Simulation summary

formula, symmetry, case, method, remark, formation energy [eV]
C₂MoSi, "P6₃mc, no. 186", "neutral C interstitial (Cᵢ), 32-atom cell, from the pure elements", GGA-PBE, doubtful: it includes the strain energy of another functional's geometry, 2.4
Al2TeSe, R3m, "neutral Al vacancy (next to 1 Al and 3 Te), 52-atom cell, from the pure elements", PBE+D3(BJ), -, 1.9
ordered In₀.₂Al₀.₈Sb, "Cm, no. 8", "neutral vacancy on the Al sublattice (V_{Al}) (site 2 of 4), 30-atom cell, from the pure elements", PBE+D3(BJ), doubtful: it includes the strain energy of another functional's geometry, 2.5
hcp Pd, P63/mmc, "neutral H interstitial, 36-atom cell, from the pure elements", r²SCAN, doubtful: it includes the strain energy of another functional's geometry, 0.0
MgC4H4O4, C2, "neutral O vacancy (site 1 of 2), 26-atom cell, from the pure elements", GGA-PBE, doubtful: it includes the strain energy of another functional's geometry, 4.7
Ta2NbC3, P-3m1, "neutral Nb vacancy, 24-atom cell, from the pure elements", GGA-PBEsol, -, 4.8
ordered Ge₀.₂₅Si₀.₇₅O₂, "C2/m, no. 12", "neutral vacancy on the Si sublattice (V_{Si}) (site 1 of 2), 36-atom cell, from the pure elements", GGA-PBE, doubtful: it includes the strain energy of another functional's geometry, 13.4
WMoSe2Te2, P-6m2, "neutral W vacancy, 24-atom cell, from the pure elements", rev-vdW-DF2, -, 4.4